Ge7Si25 [P1, triclinic]; r2SCAN+SOC (remark: The undoped crystal's own electrons and holes change the coefficient by 10 μV/K or more up to 10¹⁸ per cm³ at 600 K and up to 10¹⁹ at 900 K, and the second set's often at heavier doping and lower temperature too. Those values hang on the gap, and on giving electrons and holes the same relaxation time. r2SCAN usually makes a gap too narrow. HSE06 gives these bands a gap of 1.03 eV); undoped electrical conductivity over relaxation time at room temperature 5.8e-06 ×10¹⁸ per Ω m s
Zr5Pb3/4H-SiC(0001); r²SCAN; interface energy 0.96 J m-2
Na4SnO3 [Cc, monoclinic]; r²SCAN; polaron-renormalised hole mass 7.7 m0
Al4CO4 [Cmc21], V on Al's site, site 4a at 0 0.4 0.08; r2SCAN with HSE06 band edges; spectral width of the emission at room temperature (h⁺ capture, initial q = 0) 0.68 eV
YAl3N4 [Cm, monoclinic], O-for-N substitution, site 2a at 0.57 0 0.27, in the growth that favours it most; r2SCAN with HSE06 band edges (remark: further charges may be stable); defect formation energy E^f for a mid-gap Fermi level -0.66 eV
Y3VO5(OH)3 [P21/m, monoclinic], at 300 K; r2SCAN+U; phonon frequency at 90% of cumulative κ_lat (grain size 100 nm) 233 cm-1
BaNi2Ir [R-3m, rhombohedral]; r2SCAN+SOC; MCA constant -2.47 MJ/m³; anisotropy energy E_ani -0.43 meV per magnetic atom
AuSnF6 [P-1, triclinic]; r2SCAN+rVV10; electric field gradient V_zz at Au -27.3 ×10²¹ V/m²; EFG asymmetry parameter η at the Au site 0.04; size of the Au NMR quadrupolar coupling C_Q 361 MHz; max. NQR freq. (Au) 181 MHz
Sc3FeAu2 [P4/mmm, tetragonal]; r²SCAN; electric field gradient V_zz at Au -9.64 ×10²¹ V/m²; EFG asymmetry parameter η at the Au site 0.00; size of the Au NMR quadrupolar coupling C_Q 128 MHz; max. NQR freq. (Au) 63.8 MHz
luzonite-type In3GaAs4 [P-43m, cubic], neutral vacant Ga site, Ga-rich; r2SCAN+rVV10 (remark: ends as As on Ga's site beside a vacancy of As); E_f 3.05 eV
Co2RuGaC [P4/mmm, tetragonal]; r2SCAN+SOC; MCA constant -1.52 MJ/m³; anisotropy energy E_ani -0.27 meV per magnetic atom
Gd4Au2O9 [Pbcn], 197Au Mössbauer spectrum; r²SCAN; QS(Au) 1.03 mm/s; electric field gradient V_zz at Au 9.57 ×10²¹ V/m²; EFG asymmetry parameter η at the Au site 0.34